a-InGaZnO₄ (cooling rate 270 K/ps), Ga atom (neighbours O at 1.83, 1.86, 1.88 and 1.95 Å; nearest metal Ga at 2.96 Å; 2.15 Å from the defect) at an O vacancy (charge +2; the missing O was bonded to 1 In, 2 Ga and 1 Zn; nearest metals Ga at 2.1 Å, In at 2.2 Å, Ga at 2.3 Å, Zn at 2.4 Å and Ga at 3.6 Å) by DFT-r2SCAN (remark: not checked against measurements; a learned potential made the glass; without the cell's charged background, about 0.2 eV higher per unit of positive charge; with the core hole its sign may differ) → initial-state chemical shift of the Ga 1s binding energy from its mean in the defect-free film 0.95 eV, initial-state chemical shift of the Ga 1s XPS binding energy from the same atom's defect-free value 1.04 eV